Computed values

## Al7 B1 N8 in #8, Pb-on-B substitution, chemically ordered alloy
r2SCAN with HSE06 band edges results
remark: spin-orbit coupling matters here, and is left out; a charge may not be stable; the host's gap may be too narrow; this method missed its lab check
transition level above valence band (+1/0): 2.78 eV
transition level below conduction band (+1/0): 2.30 eV
transition level above valence band (0/-1): 2.95 eV
transition level below conduction band (0/-1): 2.14 eV

## C in #227, substitutional Rh, total magnetic moment 1 μB for q = 0 and 0 μB for q = -1
hybrid DFT (HSE06) results
remark: the spin is unsure
transition level above valence band (0/-1): 4.20 eV
transition level below conduction band (0/-1): 1.09 eV

## Al7 In1 N8 in #8, Ba-on-In substitution, chemically ordered alloy
hybrid DFT (HSE06) results
remark: the host's gap may be too narrow; not checked against measurements
transition level above valence band (+1/0): 1.05 eV
transition level below conduction band (+1/0): 3.49 eV
transition level above valence band (0/-1): 1.75 eV
transition level below conduction band (0/-1): 2.79 eV

## adjacent substitutional iron (on the molybdenum site) and oxygen (on the sulfur site) in free-standing monolayer 2H-MoS2
dielectric-dependent range-separated hybrid r2SCAN results
remark: such values missed their lab check
transition level above valence band (+1/0): 0.72 eV
transition level below conduction band (+1/0): 2.03 eV
transition level relative to the vacuum level (+1/0): -5.93 eV
transition level above valence band (0/-1): 1.65 eV
transition level below conduction band (0/-1): 1.10 eV
transition level relative to the vacuum level (0/-1): -5.01 eV

## 3C-SiC in #216, Al–Al defect pair (Al_Si–Al_Si), most stable geometry for each charge state
HSEsol results
remark: not checked against measurements
transition level above valence band (0/-1): 0.16 eV
pressure coefficient of the transition level's height above the valence band (0/-1): 1 meV/GPa
pressure coefficient of the transition level's depth below the conduction band (0/-1): -4 meV/GPa

## Bi3 Sb1 Te6 in #166, interstitial Na, chemically ordered alloy
r2SCAN+rVV10 with HSE06 band edges + a hydrogenic model with r2SCAN's band mass results
remark: a lower state may be missing; spin-orbit coupling matters here, and is left out; this method missed its lab check
transition level above valence band (+1/0): 0.70 eV
transition level below conduction band (+1/0): 0.00 eV

## Si_S point defect in suspended monolayer 1T-ZrS2
rev-vdW-DF2 results
remark: a carrier spreads over the cell; such values missed their lab check
transition level above valence band (0/-2): 1.49 eV
transition level below conduction band (0/-2): -0.36 eV
transition level relative to the vacuum level (0/-2): -5.10 eV

## BiSbTe3 in P2/m, Ba on Bi's site, an ordered alloy
DD-RSH-CAM + a hydrogenic model with r2SCAN's band mass results
remark: an unsure finite-size correction; spin-orbit coupling matters here, and is left out; this method missed its lab check
transition level above valence band (0/-1): 0.00 eV
transition level below conduction band (0/-1): 0.47 eV

## beta-Si3N4, Ti–P defect pair (Ti_Si–P_Si), most stable geometry for each charge state
DD-r2SCAN results
remark: not checked against measurements
transition level above valence band (0/-2): 5.01 eV
pressure coefficient of the transition level's height above the valence band (0/-2): 16 meV/GPa
pressure coefficient of the transition level's depth below the conduction band (0/-2): -2 meV/GPa

## ZrSiO4 in I41/amd, N on O's site, net spin 1 μB at charge +4 and 2 μB at charge +3
DFT (r2SCAN) results
remark: it has rearranged away from the named sites; the same atoms are lower as another defect; one charge is never the lowest (negative U); this method missed its lab check
transition level above valence band (+4/+3): 2.11 eV
transition level below conduction band (+4/+3): 3.13 eV

## zinc blende CdS, Bi-on-S substitution
G0W0 from r2SCAN + r2SCAN relaxation energies results
remark: spin-orbit coupling matters here, and is left out; a charge may not be stable; an unsure finite-size correction; not converged with the cell's size; not checked against measurements
transition level above valence band (+5/+3): 0.10 eV

## amorphous silicon oxycarbide with 9% C and without H, containing one interstitial Sn atom, ensemble mean over amorphous models, lowest-energy site in each
HSE06 on r2SCAN geometries results
remark: not checked against measurements; the glass is a bond-switching model
transition level above valence band (+2/0): 2.65 eV

## low quartz (SiO2), H–P defect pair (H_i–P_Si), total magnetic moment 0 μB for q = +2 and 1 μB for q = +1
DD-r2SCAN results
remark: it has rearranged away from the named sites; one charge is never the lowest (negative U); the pair isn't bound at some charges
transition level above valence band (+2/+1): 5.43 eV
transition level below conduction band (+2/+1): 5.15 eV

## wurtzite GaN, vacancy–Ca defect pair (v_N–Ca_Ga), most stable geometry for each charge state
hybrid DFT (HSE06) results
remark: not checked against measurements
transition level above valence band (+1/0): 0.88 eV
pressure coefficient of the transition level's height above the valence band (+1/0): -28 meV/GPa
pressure coefficient of the transition level's depth below the conduction band (+1/0): 66 meV/GPa

## diamond cubic Si in Fd-3m, Te on Si's site next to interstitial O, net spin 1 μB at charge +1 and 0 μB at charge 0
hybrid DFT (HSE06) results
remark: depends on the cell's size
transition level above valence band (+1/0): 1.04 eV
transition level below conduction band (+1/0): 0.10 eV

## HfZrO4 in Pc, Ta on Hf's site next to interstitial O, an ordered alloy, in its lowest form at each charge
DD-r2SCAN results
remark: not checked against measurements
transition level above valence band (-1/-2): 5.29 eV
pressure coefficient of the transition level's height above the valence band (-1/-2): 24 meV/GPa
pressure coefficient of the transition level's depth below the conduction band (-1/-2): -11 meV/GPa